electron-impact dissociative attachment of RuF2 gas forming RuF and F⁻ by B2GP-PLYP-D3(BJ)//ωB97X-D3(BJ) (remark: not checked against measurements) -> thermochemical threshold energy at 0 K 1.83 eV
Cl-atom loss on electron ionization of gaseous BCl(OH2) (products: B(OH2)⁺ + Cl + 2 e⁻) by r²SCAN-D4//ωB97X-D3(BJ) (remark: not checked against measurements) -> thermochemical threshold energy at 0 K 11.50 eV
the gas-phase ion-pair formation e⁻ + SiCl2(PH3) → SiCl2⁻ + PH3⁺ + e⁻ by r²SCAN-D4//ωB97X-D3(BJ) (remark: not checked against measurements) -> thermochemical threshold energy at 0 K 8.74 eV
gas-phase ion-pair formation e⁻ + Pt(CO)2(CNMe) → Pt(CO)2⁺ + CNMe⁻ (as loosely held pieces) + e⁻, CNMe: methyl isocyanide by B2GP-PLYP-D3(BJ)//ωB97X-D3(BJ) (remark: not checked against measurements) -> thermochemical threshold energy at 0 K 10.60 eV
dissociative electron attachment to gas-phase GaHCl yielding GaCl⁻ + H by B2GP-PLYP-D3(BJ)//ωB97X-D3(BJ) (remark: not checked against measurements) -> thermochemical threshold energy at 0 K 0.74 eV
dissociative electron attachment to gas-phase Co(SiCl3) giving SiCl3⁻ and Co by CCSD(T)//ωB97X-D3(BJ) (remark: not checked against measurements) -> thermochemical threshold energy at 0 K -0.10 eV
gas-phase dissociative electron attachment e⁻ + AsMe2(iPr) → AsMe2⁻ + iPr by PBE0-D3(BJ)//ωB97X-D3(BJ) (remark: not checked against measurements) -> thermochemical threshold energy at 0 K 1.85 eV
dissociative electron attachment to gas-phase AlH(NH3) producing AlH⁻ and NH3 by CCSD(T)//ωB97X-D3(BJ) (remark: not checked against measurements) -> thermochemical threshold energy at 0 K 0.31 eV
the gas-phase dissociative ionization e⁻ + Me2S2 → SMe⁺ + SMe + 2 e⁻, parent molecule: dimethyl disulfide by ωB97M-V//ωB97X-D3(BJ) (remark: not checked against measurements) -> thermochemical threshold energy at 0 K 11.93 eV
the gas-phase dissociative electron attachment e⁻ + HfCp2Cl2 → HfCpCl2⁻ + Cp by ωB97M-V//ωB97X-D3(BJ) (remark: not checked against measurements; a ground state's spin is unsure) -> thermochemical threshold energy at 0 K 3.29 eV
the gas-phase dissociative electron attachment e⁻ + Se(OH)(OMe) → Se(OH)⁻ + OCH3 by B2GP-PLYP-D3(BJ)//ωB97X-D3(BJ) (remark: not checked against measurements) -> thermochemical threshold energy at 0 K 0.71 eV
dissociative electron ionisation of an isolated TaCl4(NC4H8) molecule giving neutral TaCl3(NC4H8), Cl⁺ and 2 outgoing electrons, ligand: pyrrolidino by r²SCAN-D4//ωB97X-D3(BJ) (remark: not checked against measurements) -> thermochemical threshold energy at 0 K 17.07 eV